Computed values

WSiC2 (P-4m2) was studied in r2SCAN+SOC (remark: doubtful: it includes the strain energy of another functional's geometry), where its enthalpy of formation equals 0.25 eV/atom.
Ca2AsCl (R-3m) was studied in PBEsol+D3, where its directional harmonic mean hole mass ⟨1/mh*⟩⁻¹ equals 0.555 m₀, its polycrystalline shear modulus in the Voigt-Reuss-Hill approximation equals 24.28 GPa, its VRH-averaged elastic modulus E equals 60.39 GPa, its stiffness matrix element C11 equals 79.66 GPa and its stiffness matrix element C12 equals 25.14 GPa.